Cl substituted on the Ni sublattice at the Si-terminated NiSi2(111) ‖ Si-terminated 3C-SiC(111) coincidence interface (interfacial solute density of one atom per 1.13 nm², 9:13 surface cells in coincidence at 13.9°, SiC side strained by 2.9% and 2.9%) was studied in r2SCAN meta-GGA (remark: not checked against measurements; an idealized interface, with no sites tried inside the SiC; the conductor would break within itself first; includes a transfer of charge that parted faces wouldn't have), where its free-surface segregation energy from a substitutional site in bulk NiSi2 (negative if bound) (solute on the SiC fracture surface) equals -6.66 eV.
Within r2SCAN meta-GGA, Al substituting for Ni at the coincidence interface of Si-terminated NiSi2(111) with Ta-terminated WC-type TaN(0001) (interfacial solute density of one atom per 0.88 nm², 7:12 surface cells in coincidence at 10.9°, TaN side strained by -1% and -1%) (remark: not checked against measurements; an idealized interface, with no sites tried inside the TaN; the host has moments that may be an artifact; the conductor would break within itself first) is found to have a free-surface segregation energy from a substitutional site in bulk NiSi2 (negative if bound) (solute on the NiSi2 fracture surface) of -0.87 eV.